Simulation summary

1. rock-salt AgF [Fm-3m], +1% biaxial strain in the (110) plane: PBEsol average Fermi velocity 2.186 10⁵ m/s, strain-induced change in total energy -0.242 meV per atom, mean in-plane stress σ_∥ (positive = tensile) -0.232 GPa
2. PbSiCSn [P3m1, #156], keeping the GeSiCSn lattice: PBE (remark: doubtful) average Fermi velocity 4.120 10⁵ m/s
3. TmSb [P63/mmc]: PBEsol average Fermi velocity 0.680 10⁵ m/s, spin polarization near the Fermi level -86.04 %, maximum spin magnetic moment on a single atom 1.440 μB
4. Cu3Si (tricopper silicide) [P-6m2, #187]: PBEsol+D3 (remark: doubtful) average Fermi velocity 7.685 10⁵ m/s
5. CdI2-type cobalt iodide: rVV10 (remark: not the ground state) average Fermi velocity 1.129 10⁵ m/s, spin polarization near the Fermi level -14.09 %, maximum spin magnetic moment on a single atom 2.308 μB
6. Tl2SbBi [P4/mmm, #123]: r²SCAN+D3(BJ) (remark: doubtful) average Fermi velocity 7.384 10⁵ m/s
7. L12 Fe3Pd: LDA (remark: doubtful) average Fermi velocity 2.738 10⁵ m/s
8. L12 MnPt3: r²SCAN (remark: doubtful) average Fermi velocity 4.727 10⁵ m/s
9. Ni2NH [P-4m2]: LDA average Fermi velocity 1.837 10⁵ m/s
10. TaN [P63/mmc], on the lattice of HfN: r²SCAN (remark: doubtful) average Fermi velocity 5.063 10⁵ m/s
11. TlEuSSe [R3m, #160], keeping the YbTlSSe lattice: PBE average Fermi velocity 1.837 10⁵ m/s, maximum spin magnetic moment on a single atom 6.293 μB
12. SnPbGe2 [Pmm2]: LDA average Fermi velocity 9.390 10⁵ m/s
13. Y2TeSe [R-3m]: PBEsol (remark: doubtful) average Fermi velocity 4.721 10⁵ m/s
14. TiO (titanium monoxide) [P6_3/mmc, #194]: PBE average Fermi velocity 1.990 10⁵ m/s
15. YCl (yttrium monochloride) [F-43m, #216]: r²SCAN+D3(BJ) average Fermi velocity 2.040 10⁵ m/s, energy difference ΔE with respect to the R-3m phase 541.4 meV per atom
16. Bi2GaTl [P4/mmm, #123], -0.8% strain applied along the [100] axis: PBE (remark: doubtful) average Fermi velocity 6.073 10⁵ m/s